orthorhombic lanthanum orthotantalate, carbon substitutional on oxygen (C_O) (site 1 of 4), doped with 6.25% carbon / HSE06 / unit-cell edge length a 4.010 Å / unit cell dimension b 14.79 Å / length of lattice vector c 5.613 Å / average of the 2 shortest interatomic distances from the doping site 2.130 Å / volumetric strain based on volume per atom 1.326 %
AuAg6In2 [#12], neutral indium monovacancy (V_In), supercell size: 36 atoms / PBEsol / DOS within ~0.4 eV of E_F 0.289 states/eV per atom
HfPtSi [#62], iron substitutional on silicon (Fe_Si), on 1 of 8 sublattice sites / HSE06 (remark: doubtful: it includes the strain energy of another functional's geometry) / substitutional energy 2.60 eV
CaH12O6Cl2 [P321], neutral Cl vacancy, 42-atom cell / r²SCAN+rVV10 / total spin magnetic moment of the cell 1 Bohr magnetons / maximum spin magnetic moment on a single atom 0.027 Bohr magnetons